{"compound": "gaseous Zr(MeCp)2(OMe)", "system": "name: methoxobis(methylcyclopentadienyl)zirconium", "method": "ωB97X-D3(BJ)", "highest Hirshfeld spin population on one methylcyclopentadienyl ligand": 0.12, "Hirshfeld α − β electron population of the CH3O fragment": 0.01}